Calculated properties

formula & case & functional & remark & result \\
\hline
GaN & lithium–oxygen complex (LiGa–ON), charge +1, spin 1, about C1 symmetry, nucleus: Ga with 4 N at 1.93 to 1.95 Å, 1.95 Å from the atom with the most spin, the 3rd highest in isotropic coupling's size of 3 such & HSE06 & - & ⁶⁹Ga quadrupole coupling constant 13.6 MHz; nuclear quadrupole coupling asymmetry η 0.06; N↑ − N↓ in the atom's Voronoi cell -0.004 electrons; s-orbital spin population in the atom's PAW sphere -0.006 electrons; net p-electron spin within the atom's projector augmented-wave sphere -0.009 electrons; d-projected spin magnetization within the atom's PAW sphere 0.010 electrons \\
β-Ga2O3 & potassium-on-gallium substitution (KGa), charge -1, spin 1/2, on the Ga site with 6 O at a mean 2.00 Å, about C1 symmetry, nucleus: Ga with 4 O at 1.83 to 1.85 Å, 2.91 Å from the atom with the most spin & DD-PBE0 on HSE06 geometries & this charge is never the stable one & ⁶⁹Ga quadrupole coupling constant 13.5 MHz; N↑ − N↓ in the atom's Voronoi cell -0.003 electrons \\